Simulation summary

Q: What does r²SCAN+rVV10 give for CoSiTe4 (space group P4/mmm, tetragonal)?
A: The volumetric mass density is 6.48 g/cm^3, the decomposition energy (negative if stable) is 266 meV/atom, the atomisation energy per atom is 3.21 eV/atom and the total density of states (TDOS) at E_F is 0.55 per eV per atom.

Task: estimate the r2SCAN result for Ti7Mn8In (space group Pm-3m).
Answer: volumetric mass density 6.12 g/cm^3, atomisation energy per atom 3.93 eV/atom and total density of states (TDOS) at E_F 1.27 per eV per atom

Q: What does r2SCAN give for In2TaO5 (space group Cc, monoclinic)?
A: The volumetric mass density is 7.39 g/cm^3, the decomposition energy (negative if stable) is 50 meV/atom and the atomisation energy per atom is 5.68 eV/atom.

Q: What does r²SCAN+rVV10 give for La2SbO5 (space group Pc, monoclinic)?
A: The volumetric mass density is 6.88 g/cm^3, the decomposition energy (negative if stable) is 72 meV/atom and the atomisation energy per atom is 6.17 eV/atom.